Simulation summary

## BiSbSeTe₂ (space group Cm, no. 8), Sn substituting for Bi (next to 3 Se and 3 Te), 1-in-6 replacement
rev-vdW-DF2 results
remark: doubtful: the moment doesn't fit the electron count, so bands are partly filled on this k-mesh
net spin moment of the cell: 0.753 μB
largest spin moment on one atom: 0.085 μB